First-principles data

MgZn6Te7 (space group R3m) by PBEsol (remark: without LO-TO splitting) -> highest zone-center phonon 289 cm-1
CdInAsS (space group R3m), keeping the CdInPS lattice by PBEsol -> calculated smallest direct gap 0.149 eV
TaGeAs (space group P3₂12) by rev-vdW-DF2 -> volume 17 Å³/atom
Zr₃Pb (space group Cmcm) by PBEsol (remark: without LO-TO splitting) -> highest zone-center phonon 197 cm-1